DFT-r2SCAN gives InAs (space group F-43m) (in shear on (111) along [11-2], other stresses relaxed) a smallest indium–arsenic separation at maximum stress between atoms that were neighbours at zero strain of 2.63 angstrom and a length of the longest original In–As bond at the stress maximum of 2.71 angstrom.